{"compound": "Li2B6O9F2", "space_group": "No. 9", "system": "point defect Mn_{Li}, on the 4a site, fractional coordinates 0, 0.04, 0", "method": "r2SCAN with HSE06 band edges", "(2+/+) double donor level above the valence band [eV]": 0.62, "(2+/+) double donor level below the conduction band [eV]": 7.50, "(+/−) transition level above the valence band [eV]": 5.69, "(+/−) transition level below the conduction band [eV]": 2.43, "(−/3−) transition level above the valence band [eV]": 7.55, "(−/3−) transition level below the conduction band [eV]": 0.57}
{"compound": "zinc tantalate (ZnTa2O6)", "space_group": "No. 60", "system": "(001) face, 2 O termination above O", "method": "r2SCAN", "surface energy σ [J m⁻²]": 1.29}